r²SCAN predicts that Y3InO [No. 221] has a density of states within about 0.4 eV of the Fermi energy of 0.619 states/eV per atom. r²SCAN predicts that Mg12RhIn3 [P4/mmm] has a density of states within about 0.4 eV of the Fermi energy of 0.378 states/eV per atom. PBEsol+DMFT gives Mn substituting for Fe (9-fold site) in HfFe5B2 [Immm] (1 in 15) a largest local d moment surviving at long times in the paramagnet of 1.565 μB and a highest instantaneous on-site magnetic moment of the d electrons of 2.447 μB. r²SCAN+SOC predicts that the (010) surface of YTaN2 [Pnma] (8.0 Å film) (remark: doubtful: it includes the strain energy of another functional's geometry) has a surface energy per unit area of 2.10 J m⁻². r²SCAN+rVV10 predicts that the (010) surface of Zr2CoGe2 [C2/m] (5.9 Å film) has a calculated band gap of 0.00 eV. PBEsol predicts that the (110) surface of MgNi2Al [Fm-3m] (6.2 Å film) has a calculated band gap of 0.00 eV. HSE06 gives La3O8 [No. 162] a density of states within about 0.4 eV of the Fermi energy of 0.796 states/eV per atom. HSE06 predicts that the (11-20) surface of ScPdSi [P-6m2] (8.4 Å film) has a density of states within about 0.2 eV of the Fermi energy of 0.274 states/eV per atom. r²SCAN predicts that a neutral Eu vacancy in Eu2PI [R-3m] (28-atom cell) (remark: doubtful: the average over energy may be far from the value at the Fermi level itself, and can even change the other way) has a density of states within about 0.4 eV of the Fermi energy of 3.290 states/eV per atom. LAK predicts that the (10-10) face of InAl2P2As [No. 186] (10.4-Å-thick slab) has an electron affinity (EA) of 3.68 eV. vdW-DF3-opt1 gives Hf5Fe4Zn [No. 123] (remark: doubtful) a density of states within about 0.2 eV of the Fermi energy of 0.461 states/eV per atom. LDA predicts that neutral antisite vanadium on the tellurium sublattice (site 5 of 5) in Mo2V2S3Te5 [No. 156] (36 atoms per supercell) has a density of states within about 0.4 eV of the Fermi energy of 0.469 states/eV per atom, a spin polarisation near the Fermi level of -6.03 %, a total spin moment m_s of the cell of 2.609 μB and a largest local spin magnetic moment μ_spin of 0.761 μB. HSE06 predicts that a nitrogen dopant on an oxygen site (N_O) (4-fold site) in Ba2Sc2O5 [No. 8] (1 of 20 replaced) has an a-axis length of 8.484 Å, a b of 16.33 Å, a lattice constant c of 5.938 Å, an average bond length at the dopant site (2 nearest neighbors) of 2.087 Å and a change in average atomic volume of 0.349 %. optB88-vdW gives the (1 1 0) face of Sc5Ir4In [No. 123] (6.6-Å-thick slab) (remark: doubtful: it includes the strain energy of another functional's geometry) a surface energy per unit area of 1.88 J m⁻². r²SCAN predicts that neutral antisite yttrium on the gallium sublattice (Y_Ga) in Y3NiGa3Sn2 [No. 157] (27-atom cell, μ_i = μ_i(pure element)) has an E_form of 0.54 eV. HSE12 gives the (0 0 1) face of NbPtSi [No. 62] (3.7-Å-thick slab) (remark: doubtful: it includes the strain energy of another functional's geometry) a surface energy per unit area of 2.28 J m⁻². HSE06 predicts that neutral antisite aluminum on the phosphorus sublattice (Al_P) in GaAlPAs [No. 156] (36 atoms per supercell) (remark: doubtful) has a calculated largest spacing between adjacent energy levels near the Fermi level of 0.690 eV and a total spin moment m_s of the cell of 2 μB. r²SCAN+D3(BJ) predicts that a neutral S vacancy in TiMoS2Te2 [P-6m2] (24-atom cell, from the pure elements) has an E_form of 1.13 eV. r²SCAN gives the neutral boron vacancy (V_B) (site 3 of 6) in B3N2As [No. 156] (48 atoms per supercell) a density of states within about 0.4 eV of the Fermi energy of 0.043 states/eV per atom. PBEsol predicts that a tantalum dopant on a titanium site (Ta_Ti) (next to 1 C) in Ti3GaC [No. 12] (1 of 18 replaced) has a density of states within about 0.4 eV of the Fermi energy of 0.745 states/eV per atom. r²SCAN+SOC predicts that a neutral Hf interstitial in Hf2Ti4In2C [I4/mmm] (36-atom cell) has a density of states within about 0.4 eV of the Fermi energy of 0.837 states/eV per atom. HSE06 gives the (0 0 1) face of CrPd4 [No. 87] (3.9-Å-thick slab) (remark: not the ground state) a calculated band gap of 0.00 eV. r²SCAN+SOC predicts that Mg3Sc9O2 [No. 164] has a density of states within about 0.4 eV of the Fermi energy of 0.891 states/eV per atom. HSE06 predicts that Ba2Ag2S2Se [No. 12] has an a-axis length of 15.07 Å, a b of 4.454 Å, a lattice constant c of 6.308 Å, a theoretical density of 5.175 g/cc, a mean NN distance of 2.730 Å and a conventional unit cell angle β of 106.3 degrees.